When Ag4 Al3 in I4mm (+1.2% (001) biaxial strain) is calculated with EAM (force field), the strain energy per atom is 1.273 meV/atom and the mean biaxial stress (tension positive) is 0.968 GPa. When scandium dioxide (ScO2) in C2/m (-1.2% (001) biaxial strain) is calculated with r2SCAN+D3(BJ) (remark: doubtful), the hole effective mass mh* harmonically averaged over directions is 2.390 m_0. We ran PBEsol on Nb1 Pt14 Ti1 in P-1 (remark: without LO-TO splitting) and found that its ω_max(Γ) is 227 cm-1. When BaSeP2O8 in C2/m (-1.5% biaxial strain in the (001) plane) is calculated with HSE06, the calculated smallest direct gap is 4.420 eV, the strain energy per atom is 3.703 meV/atom and the mean biaxial stress (tension positive) is -2.427 GPa. We ran HSE06+D3(BJ) on Br1 I2 Ti1 in Ama2 (+2% uniaxial deformation along [010]) and found that its magnetic moment per atom is 0.25 Bohr magnetons per atom. We ran r2SCAN on Mn1 Ru3 in Pmmn (in the unit cell of MnFe3) and found that its calculated energy band gap is 0.00 eV. We ran vdW-DF-C09 on ZrSnSe2S2 in P-4 (+1.6% biaxial strain in the (110) plane) and found that its strain energy per atom is 1.921 meV/atom and its mean biaxial stress (tension positive) is 0.709 GPa. When Li1 Rb1 Se1 in P4/nmm is calculated with GW (G₀W₀@LDA), the calculated energy band gap is 3.72 eV. We ran PBEsol on Ge4 Hf2 Ni4 W1 in Immm and found that its ΔHf is -0.45 eV atom⁻¹. We ran r2SCAN on Pt1 Rh3 V2 in Cmmm (+3% shear, axes [010] and [001]) and found that its average distance from each atom to its closest neighbor is 2.619 angstrom, its d_min(Pt–first shell) is 2.674 angstrom and its longest Pt–X distance (X = first-shell neighbor) is 2.715 angstrom. We ran PBEsol on Zn4SeTe3 in Cmmm and found that its mean atomic volume is 21.6 Å3/atom. When ordered Mg0.25Zn0.75S0.25Te0.75 in Amm2 (+2% strain along [100], no Poisson relaxation) is calculated with evGW0@r2SCAN, the calculated smallest direct gap is 1.785 eV.